First-principles data

| formula | space group | system | theory | remark | result |
|---|---|---|---|---|---|
| Li3PrP2 | P-3m1 | - | r²SCAN | 4f levels left out | calculated direct band gap 1.06 eV |
| W2CoIr | P4/mmm | - | r²SCAN | - | shortest Co–Ir distance 2.71 angstrom; shortest W–W distance 2.71 angstrom |
| Sr2AuGa4Ge3 | P-4m2 | - | r²SCAN | - | unscreened intraband plasma energy 4.41 eV; lowest of the three principal unscreened plasma energies 1.54 eV; energy of the lowest plasmon mode 13.13 eV; quasi-static Q_LSPR (−ε1/ε2) at 633 nm 0.16; solar absorptance of an opaque sample 37 %; T_lum (film thickness 10 nm) 20 % |
| CaNi2Sb | R-3m | 121Sb nuclear gamma resonance (NGR) spectrum | r²SCAN | - | chemical isomer shift of antimony with respect to InSb 3.08 mm/s; Sb Mössbauer quadrupole coupling constant e²qQ -5.71 mm/s; antimony electric field gradient (Vzz) 13.0 ×10²¹ V/m²; η of the EFG at Sb 0.00 |
| Zr5TaN6 | C2/m | - | r²SCAN | - | N(EF) with SOC 0.35 per eV per atom; atomization energy per atom with SOC 7.13 eV/atom |
| YZrCu4Si4 | P4/mmm | - | r²SCAN | - | shortest Si–Si distance 2.29 angstrom; shortest Cu–Si distance 2.33 angstrom; shortest Zr–Si distance 2.96 angstrom; shortest Y–Si distance 2.98 angstrom |
| Ni13Zn3 | Amm2 | - | r²SCAN | - | average volume of nickel atoms by Bader partitioning 11.0 Å³; average volume of zinc atoms by Bader partitioning 10.6 Å³ |
| La10Bi3Te3 | P-62m | - | r²SCAN+rVV10 | - | bismuth electric field gradient (Vzz) 11.3 ×10²¹ V/m²; η of the EFG at Bi 0.71; magnitude of CQ(Bi) 115 MHz; max. NQR freq. (Bi) 18.3 MHz; tellurium electric field gradient (Vzz) 1.80 ×10²¹ V/m²; η of the EFG at Te 0.86 |